[r²SCAN] orthorhombic Rb2P3 (Fmmm), neutral missing P atom (site 1 of 2), 30 atoms/cell: total magnetization of the cell = 1 μB, highest spin magnetic moment among all atomic sites = 0.146 μB
[PBEsol] Na2TiTeO6 (R-3), neutral Ti-on-Te antisite, 40-atom cell (remark: doubtful: the moment doesn't fit the electron count, so bands are partly filled on this k-mesh): total magnetization of the cell = 1.333 μB, highest spin magnetic moment among all atomic sites = 0.122 μB
[EV93] rhombohedral Sc4Sr3O9 (R3), Sc-site Hg (site 2 of 4), 1 of 8 replaced: total magnetization of the cell = 1.001 μB, highest spin magnetic moment among all atomic sites = 0.137 μB
[optPBE-vdW] CaInCl3 (Cmcm), Zn substituting for In, 1 in 6: total magnetization of the cell = 1 μB, highest spin magnetic moment among all atomic sites = 0.375 μB
[SCAN+rVV10] fergusonite NbLuO4, O-site P (3-fold site), 1 of 16 replaced: total magnetization of the cell = 1 μB, highest spin magnetic moment among all atomic sites = 0.308 μB
[LDA] tetragonal BiAgF4 (I41md), Bi-site Sn, 1 of 4 replaced (remark: doubtful): total magnetization of the cell = 0.333 μB, highest spin magnetic moment among all atomic sites = 0.227 μB
[rVV10] HfZr3S6Se2 (P2/m), Ta substituting for Zr (site 3 of 3), 1 in 6 (remark: doubtful: the moment doesn't fit the electron count, so bands are partly filled on this k-mesh): total magnetization of the cell = 0.539 μB, highest spin magnetic moment among all atomic sites = 0.201 μB
[MS0] cubic HfMg2O4 (Fd-3m), O-site N, doped with 3.12% nitrogen: total magnetization of the cell = 0.998 μB, highest spin magnetic moment among all atomic sites = 0.553 μB